When the (010) surface of InSn (C2/m) (10.2 Å film) is calculated with WC, the density of states within about 0.2 eV of the Fermi energy is 0.508 states/eV per atom. When a film with its surfaces parallel to the (111) planes of potassium (K) (about 12 Å thick) is calculated with r2SCAN+D3(BJ) (remark: doubtful), the density of states within about 0.2 eV of the Fermi energy is 0.831 states/eV per atom. When the (001) surface plane of rock-salt scandium monoselenide (10.9 Å film) is calculated with PBEsol, the density of states within about 0.2 eV of the Fermi energy is 0.654 states/eV per atom. When the (11-20) surface of ScAuGe (P63mc) (6.5 Å film) is calculated with WC, the density of states within about 0.2 eV of the Fermi energy is 0.470 states/eV per atom.